{"compound": "AuTl₂", "space_group": "No. 140", "system": "r2SCAN structure", "method": "r2SCAN + Boltzmann transport with a constant relaxation time", "remark": "this method missed its lab check on Hall coefficients for a constant mean free path", "ordinary low-field Hall coefficient RH for B ∥ a at 295 K (negative for electrons) [×10⁻¹⁰ m³/C]": -4.19, "ordinary Hall coefficient R0 in the low-field limit (T = 295 K, H ∥ c, negative for electrons) [×10⁻¹⁰ m³/C]": -0.353, "ordinary Hall coefficient R0 in the weak-field limit at 295 K, averaged over directions (negative for electron-like carriers) [×10⁻¹⁰ m³/C]": -2.91}
{"compound": "SnTa₃S₆", "space_group": "No. 193", "system": "r2SCAN structure", "method": "r2SCAN + Boltzmann transport with a constant mean free path", "remark": "this method missed its lab check; so anisotropic that a polycrystal's value can lie far from the mean", "ordinary low-field Hall coefficient RH for B ∥ a at 295 K (negative for electrons) [×10⁻¹⁰ m³/C]": 10.2, "ordinary Hall coefficient R0 in the low-field limit (T = 295 K, H ∥ c, negative for electrons) [×10⁻¹⁰ m³/C]": 15.6, "ordinary Hall coefficient R0 in the weak-field limit at 295 K, averaged over directions (negative for electron-like carriers) [×10⁻¹⁰ m³/C]": 12.0}
{"compound": "W3NiB3", "space_group": "Cmcm", "system": "r2SCAN structure, axes a < b < c", "method": "HSE06 + Boltzmann transport with a constant relaxation time", "remark": "the same calculation in r2SCAN missed its lab check on Hall coefficients for a constant mean free path", "ordinary low-field Hall coefficient RH for B ∥ a at 295 K (negative for electrons) [×10⁻¹⁰ m³/C]": -3.92, "initial slope dρ_H/dB of the ordinary Hall resistivity for B ∥ b at 295 K (negative if electron-like) [×10⁻¹⁰ m³/C]": -2.17, "ordinary Hall coefficient R0 in the low-field limit (T = 295 K, H ∥ c, negative for electrons) [×10⁻¹⁰ m³/C]": -4.19, "ordinary Hall coefficient R0 in the weak-field limit at 295 K, averaged over directions (negative for electron-like carriers) [×10⁻¹⁰ m³/C]": -3.43}
{"compound": "SrPtSn", "space_group": "No. 62", "system": "r2SCAN structure, axes b < a < c", "method": "PBEsol + Boltzmann transport with a constant mean free path", "remark": "the same calculation in r2SCAN missed its lab check; the mean Hall coefficient's sign depends on the scattering that is assumed", "ordinary low-field Hall coefficient RH for B ∥ a at 295 K (negative for electrons) [×10⁻¹⁰ m³/C]": 2.05, "initial slope dρ_H/dB of the ordinary Hall resistivity for B ∥ b at 295 K (negative if electron-like) [×10⁻¹⁰ m³/C]": -2.40, "ordinary Hall coefficient R0 in the low-field limit (T = 295 K, H ∥ c, negative for electrons) [×10⁻¹⁰ m³/C]": -0.169, "ordinary Hall coefficient R0 in the weak-field limit at 295 K, averaged over directions (negative for electron-like carriers) [×10⁻¹⁰ m³/C]": -0.174}
{"compound": "YMgAg", "space_group": "No. 189", "system": "r2SCAN structure", "method": "r2SCAN+SOC + Boltzmann transport with a constant mean free path", "remark": "the same calculation in r2SCAN missed its lab check; so anisotropic that a polycrystal's value can lie far from the mean", "ordinary low-field Hall coefficient RH for B ∥ a at 295 K (negative for electrons) [×10⁻¹⁰ m³/C]": 1.59, "ordinary Hall coefficient R0 in the low-field limit (T = 295 K, H ∥ c, negative for electrons) [×10⁻¹⁰ m³/C]": 5.30, "ordinary Hall coefficient R0 in the weak-field limit at 295 K, averaged over directions (negative for electron-like carriers) [×10⁻¹⁰ m³/C]": 2.83}
{"compound": "ZrRhGe", "space_group": "No. 62", "system": "r2SCAN structure, axes b < a < c", "method": "HSE06 + Boltzmann transport with a constant relaxation time", "remark": "the same calculation in r2SCAN missed its lab check on Hall coefficients for a constant mean free path", "ordinary low-field Hall coefficient RH for B ∥ a at 295 K (negative for electrons) [×10⁻¹⁰ m³/C]": -1.01, "initial slope dρ_H/dB of the ordinary Hall resistivity for B ∥ b at 295 K (negative if electron-like) [×10⁻¹⁰ m³/C]": 2.17, "ordinary Hall coefficient R0 in the low-field limit (T = 295 K, H ∥ c, negative for electrons) [×10⁻¹⁰ m³/C]": 0.999, "ordinary Hall coefficient R0 in the weak-field limit at 295 K, averaged over directions (negative for electron-like carriers) [×10⁻¹⁰ m³/C]": 0.720}
{"compound": "silver bismuthate", "space_group": "No. 148", "system": "r2SCAN structure", "method": "HSE06 + Boltzmann transport with a constant relaxation time", "remark": "the same calculation in r2SCAN missed its lab check on Hall coefficients for a constant mean free path; its Fermi surface is small, so slight doping could change this greatly; this method found a gap on its coarse mesh, which may be false", "ordinary low-field Hall coefficient RH for B ∥ a at 295 K (negative for electrons) [×10⁻¹⁰ m³/C]": -4140, "ordinary Hall coefficient R0 in the low-field limit (T = 295 K, H ∥ c, negative for electrons) [×10⁻¹⁰ m³/C]": -4550, "ordinary Hall coefficient R0 in the weak-field limit at 295 K, averaged over directions (negative for electron-like carriers) [×10⁻¹⁰ m³/C]": -4280}
{"compound": "Mg₃Au", "space_group": "No. 194", "system": "r2SCAN structure", "method": "HSE06 + Boltzmann transport with a constant relaxation time", "remark": "the same calculation in r2SCAN missed its lab check on Hall coefficients for a constant mean free path", "ordinary low-field Hall coefficient RH for B ∥ a at 295 K (negative for electrons) [×10⁻¹⁰ m³/C]": 2.57, "ordinary Hall coefficient R0 in the low-field limit (T = 295 K, H ∥ c, negative for electrons) [×10⁻¹⁰ m³/C]": 1.87, "ordinary Hall coefficient R0 in the weak-field limit at 295 K, averaged over directions (negative for electron-like carriers) [×10⁻¹⁰ m³/C]": 2.33}
{"compound": "Bi₇Cu₄S₁₂", "space_group": "No. 12", "system": "r2SCAN structure, axes b < c < a", "method": "HSE06 + Boltzmann transport with a constant relaxation time", "remark": "the same calculation in r2SCAN missed its lab check on Hall coefficients for a constant mean free path; a component's sign depends on the scattering that is assumed; so anisotropic that a polycrystal's value can lie far from the mean", "ordinary Hall coefficient R0 in the weak-field limit at 295 K, averaged over directions (negative for electron-like carriers) [×10⁻¹⁰ m³/C]": -70.9}
{"compound": "MgNi₃B₂", "space_group": "No. 181", "system": "r2SCAN structure", "method": "PBEsol + Boltzmann transport with a constant relaxation time", "remark": "the same calculation in r2SCAN missed its lab check on Hall coefficients for a constant mean free path; so anisotropic that a polycrystal's value can lie far from the mean", "ordinary low-field Hall coefficient RH for B ∥ a at 295 K (negative for electrons) [×10⁻¹⁰ m³/C]": 22.1, "ordinary Hall coefficient R0 in the low-field limit (T = 295 K, H ∥ c, negative for electrons) [×10⁻¹⁰ m³/C]": -9.18, "ordinary Hall coefficient R0 in the weak-field limit at 295 K, averaged over directions (negative for electron-like carriers) [×10⁻¹⁰ m³/C]": 11.7}
{"compound": "klockmannite cupric selenide", "space_group": "No. 194", "system": "r2SCAN structure", "method": "PBEsol + Boltzmann transport with a constant mean free path", "remark": "the same calculation in r2SCAN missed its lab check; so anisotropic that a polycrystal's value can lie far from the mean", "ordinary low-field Hall coefficient RH for B ∥ a at 295 K (negative for electrons) [×10⁻¹⁰ m³/C]": 4.92, "ordinary Hall coefficient R0 in the low-field limit (T = 295 K, H ∥ c, negative for electrons) [×10⁻¹⁰ m³/C]": 7.76, "ordinary Hall coefficient R0 in the weak-field limit at 295 K, averaged over directions (negative for electron-like carriers) [×10⁻¹⁰ m³/C]": 5.87}
{"compound": "Al3Ni", "space_group": "Pnma", "system": "r2SCAN structure, axes c < a < b", "method": "PBEsol + Boltzmann transport with a constant mean free path", "remark": "the same calculation in r2SCAN missed its lab check; a component's sign depends on the scattering that is assumed", "ordinary low-field Hall coefficient RH for B ∥ a at 295 K (negative for electrons) [×10⁻¹⁰ m³/C]": 6.30, "initial slope dρ_H/dB of the ordinary Hall resistivity for B ∥ b at 295 K (negative if electron-like) [×10⁻¹⁰ m³/C]": 1.72, "ordinary Hall coefficient R0 in the low-field limit (T = 295 K, H ∥ c, negative for electrons) [×10⁻¹⁰ m³/C]": 3.24, "ordinary Hall coefficient R0 in the weak-field limit at 295 K, averaged over directions (negative for electron-like carriers) [×10⁻¹⁰ m³/C]": 3.76}